Relaxed structures from a DFT study of these cases:
- an N dangling bond (backed by three Ga) with added F near the interface of Si3N4 on the polar faces of GaN
- an N dangling bond (backed by three Ga) near the interface of Si3N4 on the polar faces of GaN

They can include metastable forms and reference structures, such as a clean host or a free molecule. Learned potentials proposed many of the starting structures, and made any amorphous part.

A periodic cell (FGa75H20N146Si50, charge -2), relaxed in r2SCAN:
292
Lattice="11.4786 0 0 -0.4415 11.4701 0 -0.2932 -0.2245 23.9293" pbc="T T T"
H 7.243 10.331 0.039
N 10.176 1.245 0.46
N 0.043 6.633 0.543
N 9.198 4.416 0.696
N 7.013 1.973 0.828
N 6.147 4.987 0.774
N 10.566 9.654 0.791
N 4.346 11.097 0.81
N 1.705 0.462 0.933
N 3.859 2.722 0.861
N 0.772 3.58 0.856
N 3.069 5.775 0.892
N 8.33 7.369 0.939
N 5.29 8.084 0.913
N 2.195 8.86 0.927
N 7.445 10.415 1.026
Ga 8.761 2.507 1.255
Ga 1.827 7.102 1.324
Ga 10.17 7.861 1.344
Ga 0.926 10.15 1.318
Ga 9.265 10.976 1.318
Ga 0.417 1.692 1.383
Ga 5.706 3.179 1.417
Ga 10.972 4.902 1.423
Ga 4.76 6.277 1.418
Ga 6.546 0.274 1.466
Ga 3.408 0.897 1.47
Ga 2.596 4.092 1.48
Ga 7.861 5.575 1.461
Ga 3.88 9.325 1.481
Ga 7.013 8.627 1.562
N 8.809 2.512 3.286
N 10.122 7.854 3.319
N 9.232 10.945 3.31
N 6.554 0.206 3.425
N 3.501 0.953 3.432
N 0.359 1.76 3.367
N 5.668 3.268 3.385
N 2.583 3.999 3.428
N 10.974 4.84 3.351
N 7.888 5.556 3.389
N 4.83 6.321 3.4
N 1.702 7.067 3.385
N 3.952 9.375 3.448
N 0.816 10.143 3.387
N 7.023 8.617 3.474
Ga 1.693 0.45 3.97
Ga 10.102 1.24 3.999
Ga 7.027 2.002 3.962
Ga 3.914 2.735 4.036
Ga 0.812 3.52 4.006
Ga 9.224 4.274 3.983
Ga 6.114 5.038 4.022
Ga 3.032 5.812 3.983
Ga -0.034 6.61 4.021
Ga 8.372 7.343 4.014
Ga 2.136 8.867 3.962
Ga 10.555 9.657 3.973
Ga 7.473 10.431 4.009
Ga 5.244 8.092 4.062
Ga 4.363 11.154 4.067
N 7.016 1.989 5.944
N 9.222 4.275 5.944
N 10.531 9.647 5.949
N 1.696 0.464 5.97
N 10.099 1.223 5.972
N 3.911 2.745 5.995
N 0.816 3.515 5.97
N 6.125 5.032 5.972
N 3.033 5.802 5.963
N -0.064 6.583 5.98
N 8.352 7.344 5.965
N 5.24 8.092 6.007
N 2.139 8.876 5.961
N 7.463 10.414 5.971
N 4.354 11.164 6.021
Ga 6.568 0.208 6.603
Ga 3.451 0.965 6.623
Ga 0.39 1.73 6.623
Ga 8.77 2.492 6.589
Ga 5.681 3.244 6.595
Ga 2.585 4.026 6.604
Ga 10.987 4.792 6.595
Ga 7.892 5.554 6.563
Ga 4.791 6.299 6.601
Ga 1.722 7.093 6.581
Ga 10.111 7.88 6.604
Ga 7.011 8.624 6.578
Ga 3.895 9.368 6.601
Ga 0.822 10.149 6.602
Ga 9.224 10.909 6.614
N 8.76 2.492 8.547
N 7.881 5.562 8.506
N 1.72 7.086 8.537
N 6.999 8.624 8.528
N 6.551 0.19 8.571
N 3.447 0.964 8.587
N 0.391 1.724 8.606
N 5.669 3.233 8.551
N 2.579 4.015 8.569
N 10.995 4.786 8.552
N 4.79 6.283 8.555
N 10.11 7.902 8.561
N 3.892 9.352 8.553
N 0.819 10.145 8.593
N 9.216 10.904 8.581
Ga 9.207 4.296 9.126
Ga -0.05 6.598 9.138
Ga 8.336 7.351 9.122
Ga 5.232 8.08 9.139
Ga 10.089 1.222 9.199
Ga 6.993 1.974 9.191
Ga 3.898 2.746 9.222
Ga 0.835 3.509 9.245
Ga 6.129 5.013 9.158
Ga 3.013 5.798 9.2
Ga 2.134 8.857 9.222
Ga 7.446 10.393 9.193
Ga 4.319 11.135 9.176
Ga 1.708 0.435 9.285
Ga 10.551 9.676 9.287
N 9.195 4.33 11.049
N 8.338 7.368 11.037
N 10.06 1.231 11.141
N 6.137 4.975 11.11
N 3 5.794 11.149
N -0.063 6.627 11.06
N 5.237 8.038 11.078
N 4.273 11.084 11.115
N 6.987 1.952 11.16
N 3.893 2.75 11.178
N 0.825 3.518 11.244
N 2.139 8.826 11.184
N 7.426 10.384 11.163
N 1.714 0.417 11.273
N 10.553 9.734 11.327
Ga 6.471 0.145 11.72
Ga 8.769 2.554 11.693
Ga 10.957 4.858 11.651
Ga 7.867 5.611 11.711
Ga 4.793 6.242 11.708
Ga 10.085 7.888 11.733
Ga 6.988 8.576 11.704
Ga 5.664 3.209 11.784
Ga 1.671 7.045 11.823
Ga 3.924 9.273 11.76
Ga 3.485 0.955 11.868
Ga 0.348 1.701 11.857
Ga 2.599 4.045 11.931
Ga 9.123 10.988 11.879
Ga 0.927 10.094 12.03
H 3.749 1.105 13.446
H 0.204 1.511 13.393
N 6.095 -0.021 13.55
N 8.93 2.934 13.541
N 10.781 5.179 13.578
N 8.066 5.749 13.623
N 5.001 6.084 13.603
N 9.976 7.796 13.627
N 6.962 8.256 13.587
N 1.388 7.111 13.741
N 4.042 8.662 13.747
N 2.942 4.258 13.804
N 9.019 -0.032 13.934
N 5.571 3.119 13.871
H -0.027 4.517 14.004
N 1.562 9.794 13.975
H 6.541 3.368 14.096
Si 9.139 4.552 14.078
Si 8.376 7.392 14.142
H 4.245 9.595 14.138
Si 5.474 7.594 14.202
Si -0.233 6.816 14.261
H 0.443 2.647 14.45
Si 4.545 4.634 14.366
Si 2.368 8.314 14.508
H 9.322 10.948 14.488
Si 5.591 1.309 14.586
Si 6.95 11.152 14.624
Si 8.828 1.695 14.702
N 0.543 3.389 15.147
N 7.252 1.354 15.274
Si 2.167 3.888 15.277
Si 0.901 10.572 15.281
N 1.527 0.784 15.504
N 9.191 4.306 15.743
N 10.678 10.626 15.67
N 8.426 7.805 15.842
N 4.647 0.442 15.903
N 10.095 1.821 15.875
N 3.355 2.719 15.856
N 5.657 7.636 15.909
N 6.57 10.146 15.923
N -0.407 6.752 15.997
N 4.695 4.815 16.092
Si 10.604 3.439 16.173
N 2.776 8.023 16.187
Si -0.11 0.786 16.266
Si 3.011 1.157 16.296
H 9.029 5.09 16.361
N 1.947 5.234 16.401
Si 7.013 8.558 16.445
Si 9.777 7.547 16.868
Si 4.337 7.919 16.911
N 1.283 10.005 16.934
Si 5.251 10.846 16.929
Si 4.527 3.325 16.988
H 6.433 2.064 17.071
Si 3.436 5.374 17.222
Si 0.491 5.735 17.152
Si -0.371 10.194 17.319
N 4.227 9.564 17.546
N 11.069 4.186 17.608
N 5.699 2.364 17.716
Si 2.485 9.159 17.717
H 6.815 6.017 17.839
N 10.227 8.898 17.848
N 2.604 1.323 17.944
N -0.164 0.333 17.964
N 6.826 0.114 18.149
N 9.398 6.405 18.077
N 4.057 6.679 18.11
N 3.488 3.974 18.207
N 7.065 8.748 18.15
H 2.139 0.554 18.408
N 0.603 6.744 18.566
H 8.701 2.126 18.805
Si 7.932 5.967 18.797
Si 7.336 10.358 18.862
Si 2.689 2.693 18.971
N 9.661 2.187 19.129
Si 10.067 3.863 19.058
Si 5.894 1.278 19.158
N 8.36 4.406 19.345
Si 10.383 0.651 19.416
Si 10.576 6.501 19.369
N 2.122 8.825 19.432
N 8.93 10.679 19.439
Si 10.029 9.272 19.532
Si 6.501 8.102 19.728
Si 4.274 6.269 19.843
N 5.02 -0.056 19.948
Si 1.602 7.261 19.944
N 1.317 3.01 19.991
N 3.842 2.242 20.133
N 10.94 4.962 20.066
N 5.422 4.878 20.176
N 7.499 6.833 20.247
N -0.095 9.982 20.214
N 2.557 5.84 20.272
N 9.873 7.769 20.28
N 4.907 7.9 20.287
N 6.655 9.734 20.319
N 6.421 2.467 20.372
Si 7.113 4.036 20.448
N 2.141 0.302 20.553
Si 1.135 4.641 20.621
Si 3.78 0.648 20.84
Si 4.901 3.334 20.771
Si 4.827 9.765 20.817
Si 1.599 10.044 20.859
H -0.51 10.615 20.905
N 10.99 0.934 21.15
Si 1.143 1.571 21.088
N 0.653 7.332 21.5
Si 8.704 7.359 21.462
H 0.109 8.19 21.478
N 3.27 9.962 21.64
Si 7.296 10.086 21.922
N 8.401 0.277 22.151
N 7.372 4.299 22.186
N 0.781 4.829 22.329
N 8.225 8.727 22.319
N 4.526 3.63 22.427
N 9.556 6.021 22.357
F 0.929 9.921 22.376
N 5.605 10.168 22.432
H 7.593 0.802 22.505
N 4.111 0.939 22.508
Si 9.831 1.257 22.502
N 10.135 3.037 22.537
N 1.686 2.3 22.567
H 5.501 6.116 22.57
Si -0.153 6.24 22.654
Si 8.982 4.396 22.845
Si 5.793 4.72 22.952
Si 4.104 10.82 22.985
Si 3.443 2.393 23.068
Si 0.397 3.356 23.062
H 10.239 9.417 23.698
H 5.017 7.916 23.823
H 7.982 7.302 23.857

A periodic cell (FGa75H20N146Si50), relaxed in r2SCAN:
292
Lattice="11.4786 0 0 -0.4415 11.4701 0 -0.2932 -0.2245 23.9293" pbc="T T T"
H 7.222 10.306 0.017
N 10.152 1.232 0.449
N 0.023 6.64 0.54
N 9.174 4.406 0.688
N 6.984 1.968 0.799
N 3.834 2.711 0.835
N 0.753 3.564 0.845
N 6.121 4.986 0.763
N 10.534 9.643 0.798
N 4.286 11.077 0.768
N 1.672 0.435 0.859
N 3.043 5.781 0.861
N 8.298 7.359 0.923
N 5.249 8.083 0.9
N 2.138 8.86 1.043
N 7.403 10.403 1.006
Ga 8.731 2.497 1.25
Ga 10.128 7.846 1.348
Ga 9.216 10.975 1.311
Ga 6.517 0.276 1.441
Ga 0.389 1.685 1.369
Ga 5.684 3.175 1.406
Ga 10.94 4.876 1.417
Ga 4.74 6.263 1.416
Ga 1.75 6.984 1.419
Ga 3.366 0.899 1.452
Ga 2.578 4.079 1.46
Ga 7.837 5.564 1.458
Ga 3.95 9.356 1.548
Ga 0.789 10.224 1.464
Ga 6.993 8.614 1.557
N 0.348 1.746 3.347
N 8.789 2.506 3.269
N 10.96 4.838 3.34
N 10.099 7.852 3.314
N 9.209 10.94 3.297
N 6.523 0.199 3.397
N 3.468 0.949 3.407
N 5.647 3.264 3.368
N 2.565 4.005 3.406
N 7.868 5.553 3.379
N 4.805 6.32 3.387
N 1.683 7.086 3.387
N 0.8 10.135 3.415
N 6.995 8.614 3.462
N 3.91 9.37 3.454
Ga 1.677 0.467 4.011
Ga 10.082 1.239 3.995
Ga 7.006 1.999 3.957
Ga 3.895 2.737 4.029
Ga 0.796 3.515 4
Ga 9.203 4.269 3.981
Ga 6.096 5.031 4.02
Ga 3.022 5.802 4.001
Ga -0.069 6.603 4.032
Ga 8.345 7.337 4.018
Ga 2.114 8.866 4.049
Ga 10.509 9.649 3.996
Ga 7.446 10.431 4.007
Ga 5.23 8.079 4.074
Ga 4.34 11.17 4.075
N 7.002 1.989 5.929
N 9.209 4.277 5.932
N 10.518 9.649 5.95
N 1.683 0.464 5.976
N 10.087 1.225 5.959
N 3.896 2.745 5.979
N 0.804 3.514 5.956
N 6.11 5.034 5.961
N 3.018 5.805 5.959
N -0.075 6.585 5.974
N 8.338 7.346 5.958
N 5.223 8.095 6.003
N 2.124 8.877 5.988
N 7.447 10.417 5.959
N 4.338 11.165 6.012
Ga 6.556 0.213 6.605
Ga 3.442 0.971 6.634
Ga 0.372 1.737 6.631
Ga 8.757 2.495 6.587
Ga 5.669 3.245 6.593
Ga 2.571 4.023 6.607
Ga 10.973 4.789 6.596
Ga 7.879 5.554 6.564
Ga 4.781 6.299 6.609
Ga 1.706 7.085 6.603
Ga 10.095 7.88 6.611
Ga 7.001 8.628 6.582
Ga 3.892 9.374 6.621
Ga 0.801 10.156 6.631
Ga 9.207 10.915 6.617
N 8.755 2.499 8.538
N 5.663 3.238 8.543
N 10.989 4.791 8.546
N 7.877 5.567 8.5
N 1.714 7.089 8.541
N 6.995 8.63 8.523
N 6.545 0.197 8.564
N 3.442 0.97 8.584
N 0.384 1.73 8.601
N 2.573 4.019 8.562
N 4.786 6.289 8.551
N 10.105 7.906 8.557
N 3.89 9.359 8.556
N 0.813 10.151 8.598
N 9.21 10.912 8.574
Ga 9.201 4.302 9.13
Ga -0.057 6.601 9.142
Ga 8.331 7.355 9.124
Ga 5.232 8.084 9.144
Ga 10.082 1.23 9.199
Ga 6.99 1.981 9.191
Ga 3.895 2.753 9.222
Ga 0.83 3.515 9.247
Ga 6.127 5.017 9.16
Ga 3.01 5.801 9.203
Ga 2.131 8.861 9.226
Ga 7.441 10.4 9.192
Ga 4.315 11.144 9.181
Ga 1.703 0.445 9.29
Ga 10.542 9.683 9.29
N 8.344 7.377 11.036
N 10.061 1.244 11.137
N 9.196 4.341 11.051
N 6.141 4.985 11.108
N 3.004 5.802 11.145
N -0.06 6.635 11.058
N 5.245 8.048 11.076
N 4.275 11.095 11.114
N 6.992 1.962 11.156
N 3.895 2.758 11.173
N 0.826 3.527 11.241
N 2.145 8.833 11.18
N 7.428 10.396 11.157
N 1.716 0.43 11.27
N 10.553 9.744 11.318
Ga 6.474 0.156 11.714
Ga 8.772 2.565 11.697
Ga 10.959 4.867 11.653
Ga 7.87 5.623 11.717
Ga 4.796 6.252 11.704
Ga 10.092 7.898 11.73
Ga 6.998 8.588 11.702
Ga 5.667 3.218 11.777
Ga 1.675 7.051 11.815
Ga 3.932 9.284 11.751
Ga 3.489 0.966 11.867
Ga 0.348 1.712 11.856
Ga 2.603 4.053 11.925
Ga 9.125 11.001 11.872
Ga 0.928 10.104 12.012
H 3.765 1.12 13.447
H 0.202 1.517 13.392
N 6.101 -0.011 13.544
N 8.947 2.949 13.547
N 10.794 5.196 13.582
N 8.083 5.773 13.632
N 5.013 6.099 13.597
N 10 7.817 13.625
N 6.988 8.279 13.588
N 1.405 7.123 13.736
N 4.062 8.679 13.737
N 2.954 4.269 13.795
N 9.029 -0.012 13.926
N 5.581 3.13 13.86
H -0.014 4.531 14.002
N 1.568 9.813 13.951
H 6.553 3.377 14.083
Si 9.151 4.57 14.08
Si 8.405 7.417 14.145
H 4.267 9.616 14.122
Si 5.5 7.607 14.189
Si -0.216 6.832 14.259
H 0.447 2.653 14.448
Si 4.56 4.644 14.351
Si 2.386 8.334 14.475
H 9.325 10.961 14.479
Si 5.595 1.321 14.572
Si 6.962 11.167 14.61
Si 8.835 1.709 14.705
N 0.551 3.394 15.147
Si 0.892 10.595 15.244
N 7.256 1.367 15.27
Si 2.178 3.894 15.262
N 1.517 0.802 15.499
N 9.204 4.32 15.746
N 10.668 10.633 15.675
N 3.371 2.727 15.842
N 8.476 7.854 15.85
N 4.659 0.451 15.902
N 10.095 1.826 15.903
N 5.703 7.642 15.897
N 6.597 10.167 15.917
N -0.387 6.773 16.005
N 4.715 4.82 16.08
Si 10.613 3.448 16.169
N 2.812 8.04 16.159
Si -0.106 0.793 16.28
Si 3.016 1.168 16.28
H 9.046 5.108 16.36
N 1.959 5.243 16.39
Si 7.046 8.582 16.434
Si 9.812 7.577 16.892
Si 4.384 7.922 16.89
N 1.294 10.027 16.88
Si 5.284 10.86 16.913
Si 4.544 3.329 16.975
H 6.436 2.059 17.05
Si 0.5 5.73 17.135
Si 3.456 5.383 17.195
Si -0.358 10.186 17.299
N 4.261 9.573 17.517
N 11.075 4.192 17.61
Si 2.522 9.172 17.581
N 5.711 2.357 17.71
H 6.809 6.032 17.84
N 2.588 1.353 17.926
N 10.315 8.897 17.94
N -0.143 0.306 17.996
N 9.396 6.423 18.078
N 4.079 6.69 18.082
N 7.099 8.762 18.143
N 6.881 0.117 18.159
N 3.506 3.992 18.193
H 2.054 0.609 18.349
H 8.766 2.114 18.621
N 0.596 6.72 18.565
Si 7.931 5.977 18.79
Si 2.675 2.729 18.943
Si 7.394 10.354 18.87
Si 5.939 1.272 19.139
N 9.649 2.183 19.123
Si 10.07 3.862 19.056
N 8.364 4.414 19.337
N 2.109 8.843 19.294
Si 10.374 0.661 19.422
Si 10.563 6.482 19.357
N 8.995 10.645 19.504
Si 6.52 8.122 19.709
Si 10.141 9.267 19.655
Si 4.299 6.274 19.805
N 5.002 -0.052 19.927
Si 1.603 7.264 19.868
N 1.305 3.037 19.975
N 3.811 2.292 20.129
N 10.929 4.961 20.079
N 5.444 4.894 20.165
N 2.598 5.869 20.24
N 7.527 6.867 20.237
N 9.97 7.733 20.346
N 4.914 7.917 20.252
N 6.653 9.752 20.306
N 6.409 2.467 20.365
Si 7.12 4.03 20.434
N 2.143 0.313 20.503
N -0.019 9.906 20.548
Si 1.128 4.67 20.631
Si 1.707 10.045 20.564
Si 4.9 3.357 20.75
Si 3.781 0.715 20.788
Si 4.802 9.747 20.771
N 10.992 0.937 21.139
Si 1.137 1.595 21.051
H -0.38 10.698 21.088
N 0.816 7.269 21.542
Si 8.717 7.371 21.462
N 3.174 9.907 21.597
Si 7.27 10.086 21.909
H 1.699 7.107 22.043
N 8.367 0.277 22.143
N 7.361 4.295 22.177
N 0.754 4.817 22.345
N 8.218 8.741 22.311
N 4.518 3.631 22.411
N 9.536 6.016 22.361
N 5.539 10.138 22.394
H 7.562 0.82 22.477
N 4.081 0.927 22.471
Si 9.804 1.252 22.493
N 1.674 2.289 22.545
N 10.112 3.025 22.528
H 5.491 6.12 22.562
Si -0.199 6.243 22.627
Si 8.962 4.384 22.839
Si 5.783 4.72 22.939
Si 4.05 10.807 22.937
Si 3.429 2.394 23.038
Si 0.374 3.335 23.05
F 1.891 8.697 23.509
H 10.228 9.409 23.703
H 7.954 7.29 23.841
H 4.984 7.93 23.81

A periodic cell (FGa75H20N146Si50), relaxed in r2SCAN:
292
Lattice="11.4786 0 0 -0.4415 11.4701 0 -0.2932 -0.2245 23.9293" pbc="T T T"
H 7.235 10.297 0.018
N 10.158 1.229 0.444
N 0.04 6.631 0.535
N 9.184 4.402 0.682
N 6.99 1.962 0.796
N 3.839 2.705 0.834
N 0.763 3.564 0.833
N 6.131 4.98 0.763
N 10.538 9.638 0.797
N 4.292 11.074 0.768
N 1.678 0.431 0.853
N 3.055 5.769 0.871
N 8.306 7.353 0.924
N 5.258 8.076 0.897
N 2.139 8.856 1.023
N 7.41 10.399 1.007
Ga 8.737 2.495 1.246
Ga 10.138 7.837 1.344
Ga 9.222 10.973 1.314
Ga 6.523 0.271 1.441
Ga 0.397 1.684 1.361
Ga 5.69 3.169 1.404
Ga 10.949 4.871 1.413
Ga 4.751 6.257 1.416
Ga 1.766 6.98 1.409
Ga 3.371 0.894 1.451
Ga 2.586 4.072 1.464
Ga 7.846 5.557 1.456
Ga 3.952 9.348 1.534
Ga 0.797 10.219 1.459
Ga 7 8.608 1.556
N 0.354 1.742 3.341
N 8.795 2.502 3.267
N 10.967 4.832 3.336
N 10.107 7.845 3.311
N 9.216 10.935 3.297
N 6.529 0.194 3.397
N 3.473 0.943 3.406
N 5.653 3.258 3.366
N 2.571 3.997 3.408
N 7.875 5.547 3.378
N 4.814 6.314 3.387
N 1.691 7.08 3.383
N 3.915 9.364 3.443
N 0.806 10.13 3.411
N 7.002 8.609 3.461
Ga 1.682 0.462 4.008
Ga 10.089 1.235 3.993
Ga 7.012 1.994 3.956
Ga 3.902 2.73 4.029
Ga 0.802 3.51 4
Ga 9.21 4.264 3.98
Ga 6.103 5.026 4.02
Ga 3.029 5.797 3.997
Ga -0.06 6.597 4.028
Ga 8.352 7.331 4.016
Ga 2.121 8.859 4.044
Ga 10.517 9.643 3.993
Ga 7.452 10.425 4.006
Ga 5.235 8.075 4.07
Ga 4.345 11.163 4.07
N 7.008 1.983 5.928
N 9.216 4.271 5.931
N 10.524 9.644 5.948
N 1.688 0.459 5.974
N 10.093 1.22 5.957
N 3.903 2.739 5.979
N 0.809 3.508 5.955
N 6.116 5.028 5.961
N 3.024 5.8 5.956
N -0.068 6.579 5.971
N 8.344 7.341 5.957
N 5.229 8.09 6
N 2.13 8.872 5.985
N 7.453 10.411 5.958
N 4.343 11.159 6.009
Ga 6.562 0.207 6.603
Ga 3.447 0.965 6.632
Ga 0.378 1.731 6.63
Ga 8.763 2.489 6.586
Ga 5.675 3.24 6.593
Ga 2.577 4.018 6.605
Ga 10.979 4.784 6.595
Ga 7.885 5.549 6.563
Ga 4.787 6.294 6.607
Ga 1.712 7.079 6.601
Ga 10.101 7.874 6.609
Ga 7.007 8.622 6.581
Ga 3.897 9.368 6.619
Ga 0.807 10.15 6.628
Ga 9.213 10.91 6.615
N 8.76 2.493 8.537
N 5.669 3.233 8.543
N 10.994 4.785 8.545
N 7.882 5.561 8.499
N 1.72 7.083 8.539
N 7 8.624 8.522
N 6.55 0.191 8.562
N 3.447 0.964 8.583
N 0.39 1.725 8.6
N 2.579 4.013 8.561
N 4.791 6.284 8.55
N 10.111 7.9 8.555
N 3.895 9.353 8.555
N 0.818 10.145 8.597
N 9.216 10.906 8.573
Ga 9.207 4.296 9.129
Ga -0.052 6.596 9.141
Ga 8.336 7.349 9.123
Ga 5.237 8.078 9.143
Ga 10.087 1.224 9.198
Ga 6.995 1.975 9.19
Ga 3.901 2.747 9.221
Ga 0.835 3.51 9.246
Ga 6.132 5.012 9.159
Ga 3.016 5.795 9.202
Ga 2.136 8.855 9.225
Ga 7.446 10.393 9.191
Ga 4.321 11.138 9.18
Ga 1.708 0.439 9.289
Ga 10.547 9.677 9.288
N 8.348 7.371 11.036
N 10.066 1.237 11.136
N 9.201 4.335 11.051
N 6.146 4.979 11.108
N 3.009 5.796 11.145
N -0.055 6.629 11.058
N 5.25 8.042 11.076
N 4.28 11.089 11.114
N 6.997 1.956 11.156
N 3.9 2.752 11.173
N 0.831 3.521 11.241
N 2.15 8.827 11.179
N 7.434 10.389 11.157
N 1.721 0.424 11.268
N 10.558 9.738 11.318
Ga 6.48 0.15 11.714
Ga 8.777 2.559 11.697
Ga 10.964 4.862 11.653
Ga 7.875 5.617 11.716
Ga 4.801 6.246 11.704
Ga 10.096 7.892 11.731
Ga 7.003 8.582 11.703
Ga 5.672 3.212 11.777
Ga 1.68 7.045 11.816
Ga 3.936 9.277 11.752
Ga 3.494 0.959 11.867
Ga 0.353 1.706 11.855
Ga 2.608 4.047 11.925
Ga 9.13 10.995 11.871
Ga 0.934 10.098 12.011
H 3.768 1.113 13.446
H 0.207 1.51 13.391
N 6.108 -0.016 13.544
N 8.951 2.942 13.547
N 10.798 5.191 13.583
N 8.087 5.767 13.631
N 5.019 6.093 13.598
N 10.003 7.812 13.626
N 6.99 8.273 13.59
N 1.408 7.117 13.736
N 4.066 8.672 13.74
N 2.958 4.265 13.796
N 9.033 -0.019 13.928
N 5.587 3.125 13.862
H -0.009 4.527 14.002
N 1.576 9.806 13.952
H 6.559 3.373 14.084
Si 9.155 4.564 14.08
Si 8.408 7.41 14.147
H 4.271 9.608 14.124
Si 5.503 7.6 14.192
Si -0.212 6.827 14.261
H 0.453 2.649 14.446
Si 4.564 4.639 14.353
Si 2.391 8.325 14.477
H 9.332 10.955 14.478
Si 5.604 1.316 14.572
Si 6.967 11.16 14.613
Si 8.842 1.702 14.706
N 0.557 3.388 15.146
Si 0.903 10.59 15.243
N 7.263 1.36 15.272
Si 2.182 3.891 15.264
N 1.529 0.797 15.497
N 9.207 4.314 15.746
N 10.678 10.634 15.668
N 3.378 2.724 15.841
N 4.665 0.444 15.9
N 10.103 1.823 15.902
N 5.703 7.634 15.902
N 8.478 7.845 15.852
N 6.597 10.158 15.919
N -0.383 6.773 16.006
N 4.717 4.82 16.082
Si 10.619 3.446 16.168
N 2.813 8.029 16.162
Si -0.094 0.794 16.275
Si 3.029 1.163 16.275
H 9.05 5.104 16.359
N 1.96 5.238 16.393
Si 7.048 8.573 16.437
Si 9.814 7.569 16.894
Si 4.384 7.912 16.896
N 1.299 10.019 16.883
Si 5.282 10.851 16.914
H 6.439 2.052 17.047
Si 4.55 3.327 16.975
Si 0.504 5.734 17.143
Si 3.455 5.377 17.199
Si -0.353 10.185 17.289
N 4.258 9.563 17.523
N 11.079 4.193 17.607
Si 2.519 9.154 17.589
N 5.716 2.353 17.707
H 6.82 6.034 17.833
N 2.604 1.339 17.922
N 10.315 8.903 17.931
N -0.135 0.303 17.996
N 9.408 6.42 18.086
N 4.072 6.682 18.094
N 7.1 8.753 18.147
N 6.879 0.11 18.158
N 3.509 3.983 18.193
H 2.063 0.597 18.338
H 8.756 2.121 18.634
N 0.61 6.726 18.571
Si 7.937 5.978 18.79
Si 2.682 2.716 18.936
Si 7.389 10.347 18.87
Si 10.067 3.872 19.046
Si 5.942 1.27 19.137
N 9.65 2.19 19.114
N 8.361 4.412 19.332
N 2.108 8.832 19.312
Si 10.374 0.672 19.413
Si 10.578 6.501 19.376
N 8.992 10.66 19.497
Si 10.118 9.284 19.633
Si 6.513 8.11 19.712
Si 4.286 6.265 19.819
N 5.006 -0.052 19.927
Si 1.613 7.245 19.915
N 1.299 3.016 19.956
N 3.806 2.289 20.136
N 10.932 4.96 20.072
N 5.433 4.889 20.168
N 7.501 6.841 20.246
N 2.576 5.841 20.256
N 9.886 7.765 20.303
N 4.905 7.915 20.259
N 6.656 9.743 20.309
N 6.409 2.467 20.362
Si 7.118 4.033 20.432
N 2.144 0.311 20.49
Si 1.131 4.641 20.604
N -0.016 9.871 20.586
Si 1.728 10.055 20.554
Si 3.785 0.711 20.789
Si 4.9 3.352 20.753
Si 4.804 9.744 20.773
Si 1.137 1.588 21.045
N 10.995 0.926 21.131
H -0.375 10.676 21.114
N 0.677 7.317 21.483
Si 8.697 7.362 21.466
H 0.175 8.205 21.476
N 3.177 9.919 21.597
Si 7.269 10.082 21.913
N 8.372 0.274 22.143
N 7.368 4.295 22.173
N 0.784 4.817 22.318
N 8.207 8.731 22.324
N 4.526 3.626 22.415
N 9.555 6.018 22.36
N 5.541 10.139 22.394
H 7.569 0.814 22.486
N 4.081 0.926 22.471
Si 9.81 1.251 22.491
N 1.678 2.286 22.535
N 10.125 3.026 22.519
H 5.498 6.116 22.564
Si -0.15 6.229 22.628
Si 8.974 4.39 22.832
Si 5.79 4.717 22.939
Si 4.054 10.809 22.938
Si 3.433 2.393 23.038
Si 0.386 3.342 23.037
F 1.856 8.668 23.489
H 10.216 9.41 23.704
H 7.96 7.287 23.842
H 4.991 7.916 23.806
